First-principles data

| Compound | Symmetry | System | Method | Result |
|---|---|---|---|---|
| MgPb3TeS2Se | P1 | pressure: 1.5 GPa | vdW-DF-cx | hole mass (harmonic mean over directions) 0.250 m_e |
| Ti7Ni6 | R-3m | - | HSE06 | density of states within about 0.4 eV of the Fermi level 0.832 states/eV per atom |